Computed values

- CrB-type ZrPt, temperature: 1200: PET-MAD, by classical dynamics mean linear thermal expansion coefficient from 300 to 1200 K by molecular dynamics with a universal interatomic potential 9.6 ppm/°C
- Sc4Ga2O (I4/mmm), temperature: 1200: PET-MAD, by classical dynamics mean linear thermal expansion coefficient from 300 to 1200 K by molecular dynamics with a universal interatomic potential 10.6 ppm/°C
- La2MgSi2 (P4/mbm), temperature: 1200: PET-MAD, by classical dynamics mean linear thermal expansion coefficient from 300 to 1200 K by molecular dynamics with a universal interatomic potential 11.5 ppm/°C
- Y2GaSi (Amm2), temperature: 1200: PET-OMat, by classical dynamics mean linear thermal expansion coefficient from 300 to 1200 K by molecular dynamics with a universal interatomic potential 13.2 ppm/°C
- Pd3Sn4 (C2/m), temperature: 1200: PET-MAD, by classical dynamics mean linear thermal expansion coefficient from 300 to 1200 K by molecular dynamics with a universal interatomic potential 17.3 ppm/°C
- LaZn11 (I4_1/amd), temperature: 1200: PET-MAD, by classical dynamics mean linear thermal expansion coefficient from 300 to 1200 K by molecular dynamics with a universal interatomic potential 27.1 ppm/°C
- Y3IrO (Cmcm), temperature: 1200: PET-MAD, by classical dynamics mean linear thermal expansion coefficient from 300 to 1200 K by molecular dynamics with a universal interatomic potential 18.8 ppm/°C
- Hf3Ge (P4_2/n), temperature: 1200: PET-MAD, by classical dynamics mean linear thermal expansion coefficient from 300 to 1200 K by molecular dynamics with a universal interatomic potential 8.3 ppm/°C
- Ca7Sn3O2 (Cmmm), temperature: 1200: PET-MAD, by classical dynamics mean linear thermal expansion coefficient from 300 to 1200 K by molecular dynamics with a universal interatomic potential 20.6 ppm/°C